Computed values

[LAK on r2SCAN geometries] Ga₂O₃ in the amorphous state, O atom (bonded to 3 Ga; 2.73 Å from the defect) at an O vacancy (charge +2; the missing O was bonded to 3 Ga; nearest metals Ga at 1.9 Å, Ga at 2.0 Å, Ga at 2.1 Å, Ga at 2.7 Å and Ga at 2.9 Å) (remark: such values missed their lab check; a learned potential made the glass): quadrupole coupling C_Q of ¹⁷O = 6.20 MHz
[HSE06 on r2SCAN geometries] amorphous indium gallium zinc oxide with an atomic ratio of In:Ga:Zn = 10:1:1, O atom (bonded to 2 In and 1 Ga; 2.67 Å from the defect) at interstitial H (charge -1; as H on metal; nearest metals In at 1.8 Å, In at 1.9 Å, Ga at 3.1 Å, Ga at 3.3 Å and In at 3.3 Å) (remark: such values missed their lab check; a learned potential made the glass; usually not the lowest form at this charge; includes a lasting rearrangement of the glass): quadrupole coupling C_Q of ¹⁷O = 4.76 MHz
[HSE06 on r2SCAN geometries] amorphous indium gallium zinc oxide with an atomic ratio of In:Ga:Zn = 1:1:4, O atom (bonded to 4 Zn; 3.77 Å from the defect) at an O vacancy holding two H (charge +2; as one H on metal and a hydroxyl; the missing O was bonded to 1 Ga and 2 Zn; nearest metals Ga at 1.8 Å, Zn at 1.9 Å, Zn at 2.9 Å, Ga at 3.3 Å and Zn at 3.4 Å) (remark: such values missed their lab check; a learned potential made the glass): quadrupole coupling C_Q of ¹⁷O = 4.53 MHz
[r2SCAN with semicore states] amorphous InGaZnO₄ with a low mass density of 5.53 g cm⁻³, O atom (bonded to 3 In and 1 Ga at 1.93 to 2.34 Å), no defects, quench #7 (remark: such values missed their lab check; a learned potential made the glass): quadrupole coupling C_Q of ¹⁷O = -1.83 MHz
[LAK on r2SCAN geometries] amorphous In-Ga oxide (In:Ga = 2:1), O atom (bonded to 2 In and 1 Ga; 3.15 Å from the defect) at interstitial H (charge -1; as H on metal; nearest metals In at 1.9 Å, In at 1.9 Å, In at 2.8 Å, In at 3.0 Å and In at 3.3 Å) (remark: such values missed their lab check; a learned potential made the glass; usually not the lowest form at this charge; includes a lasting rearrangement of the glass): quadrupole coupling C_Q of ¹⁷O = 4.84 MHz
[r²SCAN] amorphous In-Ga-O with In:Ga = 1:1, O atom (bonded to 3 In and 1 Ga; 3.44 Å from the defect) at interstitial H (charge -1; as a hydroxyl; nearest metals In at 2.4 Å, In at 2.5 Å, Ga at 2.8 Å, In at 2.9 Å and In at 3.0 Å) (remark: such values missed their lab check; a learned potential made the glass; it may ionize in a larger cell; metals trap two of the electrons, and in HSE06 such forms are almost never as stable as charge +1; includes a lasting rearrangement of the glass): quadrupole coupling C_Q of ¹⁷O = 2.21 MHz, field-gradient asymmetry η = 0.46
[HSE06 on r2SCAN geometries] amorphous In-Zn-O with In:Zn = 1:3, O atom (bonded to 2 In and 2 Zn at 1.93 to 2.22 Å), no defects, quench #3 (remark: such values missed their lab check; a learned potential made the glass; the sign means little, as η is near 1): quadrupole coupling C_Q of ¹⁷O = 2.60 MHz
[HSE06 on r2SCAN geometries] amorphous indium gallium zinc oxide with an atomic ratio of In:Ga:Zn = 4:1:1, O atom (bonded to 4 In; 2.64 Å from the defect) at an O vacancy holding two H (charge +2; as one H on metal and a hydroxyl; the missing O was bonded to 3 In and 1 Ga; nearest metals In at 2.2 Å, In at 2.2 Å, In at 2.3 Å, Ga at 2.4 Å and In at 3.1 Å) (remark: such values missed their lab check; a learned potential made the glass): quadrupole coupling C_Q of ¹⁷O = -2.30 MHz